Calculated properties

| formula | symmetry | theory | atomic volume [A^3/atom] |
|---|---|---|---|
| Pd3Li2Na | R3m | r²SCAN | 16.5 |